Calculated properties

At the r2SCAN+rVV10 level, Y₂BC (C2/m) shows an elastic constant (C46) of -0.9 GPa.